DFT results

When ordered In1.5Ga0.5O3 (Cmc2_1) is calculated with DFT-r2SCAN, the distance to the convex hull is 83 meV atom⁻¹, the E_coh per atom is 4.54 eV per atom and the density is 6.99 g cm⁻³.
When CrOSe (C2/m) (T = 300 K) is calculated with DFT-r2SCAN, the phononic part of the thermal conductivity for heat flow along the crystallographic a axis is 16 W/mK, the κ_L along b is 20 W/mK and the κ_ph ∥ c is 22 W/mK.
We ran r2SCAN+rVV10 on CuAu-ordered In0.5Al0.5As (P-4m2) (T = 300 K) and found that its cubic anharmonic force as a percentage of the harmonic force at classical thermal displacements is 17, its four-phonon scattering as a percentage of all scattering of heat-carrying phonons is 14 and its tunnelling contribution as a percentage of thermal conductivity is 0.00.
We ran r2SCAN with spin–orbit coupling on ordered ZnSn0.5Ge0.5N2 (Pmn2_1) (remark: The undoped crystal's own electrons and holes change the coefficient by 10 μV/K or more up to 10¹⁸ per cm³ at 900 K, and the second set's often at heavier doping and lower temperature too. Those values hang on the gap, and on giving electrons and holes the same relaxation time. r2SCAN usually makes a gap too narrow. HSE06 gives these bands a gap of 1.94 eV) and found that its intrinsic conductivity per unit relaxation time (σ/τ) at T = 600 K is 0.00022 ×10¹⁸ per Ω m s and its intrinsic conductivity per unit relaxation time (σ/τ) at T = 900 K is 0.012 ×10¹⁸ per Ω m s.